Simulation summary

C$_3$H$_{16}$N$_2$O$_8$P$_2$ in C2/c | r2SCAN+rVV10 shifted to the HSE06 gap | refractive index at 589 nm (at 22° from c) 1.56 | refractive index at 589 nm (along b) 1.58 | refractive index at 589 nm (at 15° from a) 1.58